DFT results

- K<sub>2</sub>MnI<sub>3</sub>Cl<sub>3</sub> (Fmm2): r²SCAN+rVV10 density of states within about 0.4 eV of the Fermi level 0.205 states/eV per atom, spin polarisation near the Fermi level 37.51 %, largest spin moment on one atom 3.359 μB
- Cd3ZnTeSe3 (Cm): Stillinger-Weber (force field) bulk modulus 55 GPa
- AgZn<sub>2</sub>GaO<sub>4</sub> (I-42m): SevenNet-0 (machine-learned potential) volume 13.2 Å³/atom
- (1 1 0) MnRh<sub>5</sub>In<sub>4</sub> surface (P4/mmm), 6.7 Å film: HSE03 net magnetic moment 0.52 μB/atom